{"compound": "Ti6Pb2O", "space_group": "P-3m1", "method": "r2SCAN+rVV10", "volume [Å³/atom]": 16.4}
{"compound": "CaGeSeO6", "space_group": "P312", "system": "(11-20)-oriented surface, 9.8 Å thick", "method": "rVV10", "calculated band gap [eV]": 2.27}
{"compound": "La2Ni9Si", "space_group": "Cmmm", "system": "Y-for-La substitution (Y_La), 1-in-6 replacement", "method": "rev-vdW-DF2", "remark": "doubtful: it includes the strain energy of another functional's geometry", "substitution energy [eV]": -0.50}
{"compound": "Ca4PtAu", "space_group": "C2/c", "system": "(001)-oriented surface, 8.2 Å thick", "method": "SevenNet-0 (machine-learned potential)", "surface energy [J/m2]": 0.44}
{"compound": "Mg2Rh5GaB2", "space_group": "P4/mbm", "system": "Zn-for-Ga substitution (Zn_Ga), 1-in-4 replacement", "method": "hybrid DFT (HSE06)", "density of states within about 0.4 eV of the Fermi level [states/eV per atom]": 0.228}
{"compound": "Cs2MoOF5", "system": "(100)-oriented slab, thickness ≈ 10 Å, indexed as {110} in the underlying cubic cell, Br substituted for the outermost F", "method": "hybrid DFT (HSE06)", "calculated band gap [eV]": 2.66}
{"compound": "VCo3", "space_group": "R-3m", "system": "(0001) surface, 13.9 Å film", "method": "DFT (r2SCAN)", "remark": "doubtful", "work function [eV]": 5.02}
{"compound": "Ag2ClBr", "space_group": "Fmm2", "system": "(100)-oriented surface, 11.2 Å thick", "method": "hybrid DFT (HSE06)", "calculated band gap [eV]": 3.02}
{"compound": "CaSb", "space_group": "R3m", "system": "(11-20)-oriented surface, 7.2 Å thick", "method": "HISS", "calculated band gap [eV]": 0.45}
{"compound": "Pt4SSe5Te2", "space_group": "P3m1", "system": "Cl-for-Se substitution (Cl_Se) (site 1 of 5), 1-in-15 replacement", "method": "OFR2", "density of states within about 0.4 eV of the Fermi level [states/eV per atom]": 0.332}
{"compound": "Ni2SeS3", "system": "Te substituting for Se in a sheet, 1 in 6", "method": "optB86b-vdW", "remark": "doubtful", "ionization potential [eV]": 5.39}
{"compound": "CaTi2O4", "space_group": "Cmcm", "system": "Ni-for-Ti substitution (Ni_Ti), 1-in-12 replacement", "method": "DFT (r2SCAN)", "density of states within about 0.4 eV of the Fermi level [states/eV per atom]": 0.335, "spin polarisation near the Fermi level [%]": 4.51, "net spin moment of the cell [μB]": 1.974, "largest spin moment on one atom [μB]": 1.649}
{"compound": "MgPd5Ag4", "space_group": "P4/mmm", "system": "(110)-oriented surface, 4.5 Å thick", "method": "hybrid DFT (HSE06)", "remark": "doubtful: it includes the strain energy of another functional's geometry", "surface energy [J/m2]": 1.08}
{"compound": "CaSeO4", "space_group": "Cmce", "system": "F-for-O substitution (F_O) (site 1 of 3), 1-in-16 replacement", "method": "hybrid DFT (HSE06)", "lattice constant a [Å]": 7.257, "lattice constant b [Å]": 14.68, "lattice constant c [Å]": 6.529, "mean distance from the doped site to its nearest neighbour [Å]": 2.215, "change in volume per atom [%]": 3.270}
{"compound": "Sc4RuCo", "space_group": "I422", "system": "(100)-oriented surface, 12.5 Å thick", "method": "DFT (PBEsol)", "density of states within about 0.2 eV of the Fermi level [states/eV per atom]": 0.890}
{"compound": "SrPdTe", "space_group": "I4_1md", "system": "(110)-oriented surface, 9.4 Å thick", "method": "hybrid DFT (HSE06)", "ionization potential [eV]": 4.04}